1. Zr-Au-Al compound Zr3Au2Al in No. 227: r2SCAN lowest plasmon 15.11 eV
2. Tl2HgTcCl8 in P-1: r2SCAN+rVV10 field gradient Vzz (Hg) -59.5 ×10²¹ V/m², field gradient's asymmetry (Hg) 0.24, quadrupole coupling size (Hg) 556 MHz, highest NQR line (Hg) 281 MHz